Compound; Method; Remark; Bulk high-frequency dielectric constant of the film material along the film normal
Pn-3m SiC2N4(100), distorted by relaxation, on P42/mnm MoO2(001); r²SCAN+rVV10; this method missed its lab check; 2.49